r²SCAN gives the $\mathrm{Pb_{Ga}}$ defect in SrAg$_{3}$Ga$_{2}$ (space group P6/mmm, no. 191) (1 out of 12) a mean density of states in a window of roughly ±0.4 eV centred on E$_{F}$ of 0.431 states/eV per atom. PBEsol gives Ga2PSb (space group Pmn21) an average volume per atom of 23.9 Å^3/atom. CAM-B3LYP gives the $\mathrm{Ga_{Mg}}$ defect in bridgmanite (magnesium metasilicate) (1 out of 8) a theoretical widest DOS gap near the Fermi level E$_{F}$ of 4.744 eV, a theoretical ε(lowest unoccupied) − ε(highest occupied) of 4.646 eV, a total spin moment per cell of 1 Bohr magnetons and a maximum local spin moment of 0.311 Bohr magnetons. Measurements on undoped MgSiO3 (enstatite, Pbca) find a band gap of 8.8 eV (300 K, normal-incidence specular reflectance). PBEsol predicts that the Cd$_{5}$HgTe$_{6}$ (100) surface (space group C2, no. 5) (20.7 Å slab) has an electron affinity of 4.30 eV. r²SCAN+rVV10 gives W2Mo3S10 (space group Cm) a formation enthalpy of -1.04 eV/atom. HSE06 gives the Pt$_{5}$In (010) surface (space group C2/m, no. 12) (8.5 Å slab) a mean density of states in a window of roughly ±0.2 eV centred on E$_{F}$ of 0.684 states/eV per atom. PBEsol gives Cu2SnP2 (space group P-3m1) a mean density of states in a window of roughly ±0.2 eV centred on E$_{F}$ of 0.435 states/eV per atom. PBEsol gives Hf$_{2}$Co$_{2}$Au (space group P4/mbm, no. 127) a mean density of states in a window of roughly ±0.2 eV centred on E$_{F}$ of 0.928 states/eV per atom. PBEsol predicts that SrGe$_{2}$O$_{5}$ (space group P$\bar{1}$, no. 2) (remark: doubtful) has a harmonic mean of the directional hole effective masses of 2.692 m_e. r²SCAN gives the neutral $\mathrm{Vac_{Ba}}$ defect in BaPt$_{2}$P (space group I4$_{1}$/amd, no. 141) (32-atom supercell) an average outward relaxation of the first-neighbor shell around the defect of 0.058 angstrom and a maximum change in position of a host atom of 0.184 angstrom. r²SCAN+D3(BJ) gives AlAsSe$_{3}$ (space group C2/m, no. 12) a lattice parameter a of 17.19 angstrom, a b of 3.517 angstrom and a unit-cell parameter c of 10.07 angstrom. OFR2 gives SrNi$_{2}$Ga$_{2}$ (space group P4/nmm, no. 129) a mean density of states in a window of roughly ±0.2 eV centred on E$_{F}$ of 0.635 states/eV per atom.